First-principles data

crystal & symmetry & theory & result & experiment \\
\hline
BaWO₄ & No. 63 & r2SCAN shifted to the HSE06 gap & refractive index n along [100] at λ = 589 nm 2.23; index of refraction for b-polarized light (589 nm) 2.25; index of refraction for c-polarized light (589 nm) 2.36 & BaWO4 (tetragonal, I41/a): refractive index = 1.8426 (single crystal, at 589 nm, in the basal plane, 298 K), refractive index = 1.8405 (single crystal, at 589 nm, along c, 298 K) \\
Na₂FeF₅ & No. 15 & r2SCAN+U shifted to the HSE06 gap & index of refraction for c-polarized light (589 nm) 1.42; index of refraction for b-polarized light (589 nm) 1.45; index of refraction for 589 nm light polarized perpendicular to the bc-plane 1.45 & - \\